DFT results

Task: estimate the SevenNet-0 (machine-learned potential) result for a neutral Se-site vacancy (6-fold site) in rhombohedral Ba<sub>3</sub>MgLa<sub>3</sub>Se<sub>8</sub> (space group R-3m, rhombohedral) (relative to the pure elements, supercell of 30 atoms).
Answer: formation energy E<sub>f</sub> 4.42 eV

Task: estimate the HSE06 hybrid DFT result for a neutral Mg-on-Pd antisite (next to 8 Pd and 4 Sc) in MgScPd6 (space group P4/mmm) (32-atom cell, from the pure elements) (remark: doubtful: it includes the strain energy of another functional's geometry).
Answer: formation energy E<sub>f</sub> -0.78 eV

Task: estimate the r2SCAN+SOC result for a neutral Nb-site vacancy (site 2 of 4) in tetragonal Nb<sub>7</sub>Mo (space group P4/mmm, tetragonal) (32-atom simulation cell, Nb-rich chemical potentials) (remark: doubtful: it includes the strain energy of another functional's geometry).
Answer: formation energy E<sub>f</sub> 3.03 eV

Task: estimate the r2SCAN+SOC result for a neutral P-site vacancy (site 1 of 4) in trigonal InGa<sub>2</sub>P<sub>2</sub>As (space group P3m1, trigonal) (relative to the pure elements, supercell of 36 atoms).
Answer: formation energy E<sub>f</sub> 3.72 eV

Q: What does r2SCAN meta-GGA give for a neutral Ti-site vacancy in cubic TiMn<sub>4</sub>Sn (space group F-43m, cubic) (relative to the pure elements, supercell of 24 atoms) (remark: doubtful: it includes the strain energy of another functional's geometry)?
A: The formation energy E<sub>f</sub> is 3.73 eV.

Q: What does MACE-MPA-0 (machine-learned potential) give for a neutral Bi-site vacancy in monoclinic barium bismuth oxyborate (BaBiBO<sub>4</sub>) (space group C2/m, monoclinic) (relative to the pure elements, supercell of 42 atoms)?
A: The formation energy E<sub>f</sub> is 3.95 eV.

Task: estimate the PET-MAD-S 1.6 (machine-learned potential) result for a neutral Cu vacancy in TaRhCuGa (space group F-43m) (32-atom cell, from the pure elements).
Answer: formation energy E<sub>f</sub> 0.15 eV

Task: estimate the DFT (PBEsol) result for a neutral Ti-site vacancy in tetragonal Rb<sub>2</sub>TiBrI<sub>5</sub> (space group I4mm, tetragonal) (relative to the pure elements, supercell of 36 atoms) (remark: doubtful: the cell's symmetry or starting geometry may have kept it from a lower structure).
Answer: formation energy E<sub>f</sub> 4.73 eV

Q: What does r2SCAN meta-GGA give for a neutral Ca-site vacancy (site 2 of 2) in monoclinic Ca<sub>2</sub>SnGeTe<sub>4</sub> (space group P2/m, monoclinic) (relative to the pure elements, supercell of 32 atoms)?
A: The formation energy E<sub>f</sub> is 4.28 eV.

Q: What does r2SCAN meta-GGA give for the neutral H interstitial in trigonal Ga<sub>5</sub>AlP<sub>3</sub>As<sub>3</sub> (space group P3m1, trigonal) (relative to the pure elements, supercell of 36 atoms)?
A: The formation energy E<sub>f</sub> is 2.20 eV.

Task: estimate the r2SCAN+D3(BJ)+SOC result for a neutral Nb-site vacancy (site 3 of 3) in tetragonal Nb<sub>7</sub>Ru (space group I4/mmm, tetragonal) (32-atom simulation cell, Nb-rich chemical potentials) (remark: doubtful: it includes the strain energy of another functional's geometry).
Answer: formation energy E<sub>f</sub> 3.82 eV

Q: What does MACE-MPA-0 (machine-learned potential) give for a neutral Sc vacancy in Sc6BiO12 (space group R-3) (38-atom cell, from the pure elements)?
A: The formation energy E<sub>f</sub> is 12.13 eV.

Task: estimate the BEEF-vdW result for the neutral C self-interstitial in rhombohedral Hf<sub>2</sub>TaNbC<sub>4</sub> (space group R-3m, rhombohedral) (relative to the pure elements, supercell of 32 atoms) (remark: doubtful: it includes the strain energy of another functional's geometry).
Answer: formation energy E<sub>f</sub> 4.56 eV

Task: estimate the r2SCAN meta-GGA result for a neutral Au-on-Mg antisite (next to 2 Au, 4 Mg and 6 Pt) in Mg6Pt5Au (space group P2/m) (24-atom cell, from the pure elements).
Answer: formation energy E<sub>f</sub> 1.29 eV

Task: estimate the LAK result for a neutral Al vacancy in Al2O3 (space group Cm) (30-atom cell, O-rich) (remark: doubtful: it includes the strain energy of another functional's geometry).
Answer: formation energy E<sub>f</sub> 5.42 eV

Q: What does OFR2 give for a neutral Te-on-Cd antisite (site 1 of 4) in trigonal Cd<sub>2</sub>ZnS<sub>2</sub>Te (space group P3m1, trigonal) (relative to the pure elements, supercell of 36 atoms) (remark: doubtful: it includes the strain energy of another functional's geometry)?
A: The formation energy E<sub>f</sub> is 2.60 eV.

Q: What does SevenNet-0 (machine-learned potential) give for a neutral Al-on-Ga antisite (site 1 of 2) in tetragonal ZnGa<sub>3</sub>Al<sub>12</sub> (space group P4/mmm, tetragonal) (relative to the pure elements, supercell of 32 atoms)?
A: The formation energy E<sub>f</sub> is -0.12 eV.

Task: estimate the HSE06 hybrid DFT result for a neutral Al-site vacancy in hexagonal SrPd<sub>2</sub>Al (space group P6<sub>3</sub>/mmc, hexagonal) (relative to the pure elements, supercell of 32 atoms) (remark: doubtful: it includes the strain energy of another functional's geometry).
Answer: formation energy E<sub>f</sub> 2.46 eV

Q: What does PET-MAD-S 1.6 (machine-learned potential) give for a neutral P-on-Bi antisite in trigonal Y<sub>3</sub>PBi<sub>2</sub> (space group P-3m1, trigonal) (relative to the pure elements, supercell of 24 atoms)?
A: The formation energy E<sub>f</sub> is -1.10 eV.

Task: estimate the r2SCAN meta-GGA result for a neutral Ni interstitial in LaNiBi (space group F-43m) (24-atom cell, from the pure elements).
Answer: formation energy E<sub>f</sub> 1.76 eV

Task: estimate the r2SCAN meta-GGA result for a neutral H interstitial in Pt3Te8 (space group R-3) (33-atom cell, Te-rich).
Answer: formation energy E<sub>f</sub> 0.58 eV

Q: What does DFT-LDA give for a neutral P-site vacancy (site 1 of 2) in tetragonal KNaMg<sub>2</sub>P<sub>2</sub> (space group P4mm, tetragonal) (relative to the pure elements, supercell of 24 atoms)?
A: The formation energy E<sub>f</sub> is 3.31 eV.

Task: estimate the DFT (PBEsol) result for a neutral Cu-site vacancy (site 2 of 3) in monoclinic Ca<sub>2</sub>YCu<sub>9</sub> (space group C2/m, monoclinic) (relative to the pure elements, supercell of 36 atoms).
Answer: formation energy E<sub>f</sub> 1.12 eV

Q: What does DFT (PBEsol) give for a neutral Ga vacancy in SrAuZnGa2 (space group I-4m2) (25-atom cell, from the pure elements)?
A: The formation energy E<sub>f</sub> is 1.18 eV.